First-principles data

compound  space group  case  functional  remark  result
LiCa5Zn5Sn  Imm2  -  SG4  -  density of states within about 0.4 eV of the Fermi level 0.549 states/eV per atom
HfPTe  Immm  -  r²SCAN  -  lattice constant a 3.658 Å; lattice constant b 5.663 Å; lattice constant c 13.13 Å; density 8.232 g/cm³; mean distance to the nearest neighbour 2.620 Å; shortest distance between two atoms 2.236 Å
Nb2Co3Zn2  R-3m  (0001)-oriented surface, 6.3 Å film  r²SCAN  doubtful  work function 4.71 eV
VW4Si10  Fmmm  Vac_W^× (site 2 of 2), 45-atom cell, from the pure elements  SevenNet-l3i5 (machine-learned potential)  -  formation energy 2.95 eV
SrSb2O6  C2/m  -  MS2  -  mean electron effective mass 0.40 m_e
WMo3Se6Te2  P-6m2  neutral W-on-Mo antisite (site 1 of 2), 36-atom cell, from the pure elements  rVV10  -  formation energy 0.39 eV
Pd2Te  -  slab model of the (001) surface, about 12 Å thick, with Pt for the outermost Pd  GGA-PBEsol  -  mean distance to the nearest neighbour 2.666 Å; height between the outermost atoms 10.55 Å; distance from a replaced site to the nearest atom of the rest of the film 2.693 Å
La2Ir  P-3m1  (10-10) surface, 7.3 Å film  rev-vdW-DF2  doubtful: it includes the strain energy of another functional's geometry  surface energy 1.01 J/m2
Ag2SO3  P2_1/c  Bi_S, 1 in 8  r2SCAN+rVV10  -  net spin moment of the cell 0.993 μB; largest spin moment on one atom 0.150 μB
Sc2IrCo  Fm-3m  V_Sc^×, 32-atom cell  r²SCAN  -  mean outward shift of the defect site's first shell of neighbours 0.035 Å; largest shift of a host atom 0.084 Å
Zr5Ru6Al  Immm  neutral Zr vacancy (site 3 of 3), 24-atom cell, from the pure elements  PET-OMAD-S (machine-learned potential)  -  formation energy 4.36 eV
Co2FeSi  Fm-3m  Rh_Co, 1 in 16  r²SCAN  -  substitution energy -0.01 eV
Ti5B3Si2  C2/m  -  PBEsol+DMFT  -  largest lasting moment of a d shell in the paramagnet 0.096 μB; largest instantaneous moment of a d shell 1.566 μB; mass enhancement of the quasiparticles 1.091
ZrFe4P2  P4_2/mnm  Fe_Zr^×, 28-atom cell  r²SCAN  -  mean outward shift of the defect site's first shell of neighbours -0.013 Å; largest shift of a host atom 0.034 Å
MgHf2Zr  P4mm  -  r2SCAN+SOC  -  density of states within about 0.4 eV of the Fermi level 0.876 states/eV per atom
CaNb2Ru3  P4/mmm  Au_Ru (14-fold site), 1 in 12  HSE  -  density of states within about 0.4 eV of the Fermi level 0.337 states/eV per atom
InAl5P2As4  P1  V_As^× (site 3 of 4), 24-atom cell, from the pure elements  GGA-PBEsol  -  formation energy 3.39 eV
MgCd2Zn2S5  Cm  -  HSE  -  shortest distance between two atoms 2.344 Å
HfFeNiSi2  I-4m2  -  HISS  -  density of states within about 0.2 eV of the Fermi level 0.268 states/eV per atom
NiGeO3  R-3  (0001)-oriented surface, 13.6 Å film  r2SCAN+rVV10  -  ionization energy 5.38 eV
wolframite InNbO4  -  Cd_Nb, 1 in 4  r²SCAN  -  substitution energy 11.98 eV
MgZnO2  Pmma  (100)-oriented surface, 14.8 Å film  rigid-ion Morse (force field)  -  surface energy 1.06 J/m2
Sn2HgBi2  P4/mbm  (100)-oriented surface, 12.9 Å film  HSE  doubtful: it includes the strain energy of another functional's geometry  surface energy 0.21 J/m2
Tl2Cu2ZrS4  P-1  P_S (3-fold site), 1 in 12  GGA-PBEsol  -  substitution energy 1.73 eV
CuHg2GaS4  I-4  In substituting for Hg (site 1 of 2), 1 in 8  DFT-LDA  -  calculated gap between filled and empty levels 0.000 eV
Rh4Al  I4/m  (110) surface, 16.9 Å film  r²SCAN  -  density of states within about 0.2 eV of the Fermi level 1.054 states/eV per atom
CrB-type YGe  -  -  HSE  -  density of states within about 0.2 eV of the Fermi level 0.384 states/eV per atom; mean Fermi velocity 6.053 10⁵ m/s
MgScRhPt  F-43m  (110)-oriented surface, 6.7 Å film  MS-B86bl  -  work function 4.07 eV
Pt3Ag2  -  slab model of the (0001) surface, about 12 Å thick, with Ru for the outermost Pt  GGA-PBEsol  -  net magnetic moment 0.43 μB/atom
Pd3As  P1  Pb_As, 1 in 8  r²SCAN  -  lattice constant a 4.873 Å; lattice constant b 7.515 Å; lattice constant c 7.676 Å; mean distance from the doped site to its 9 nearest neighbours 2.738 Å; change in volume per atom 2.214 %
Zr4NiPtGe2Si2  Cm  -  HSE  -  density of states within about 0.4 eV of the Fermi level 0.359 states/eV per atom
Zr4Sn2CN  P-3m1  -  HSE  doubtful: it includes the strain energy of another functional's geometry  formation energy -1.06 eV/atom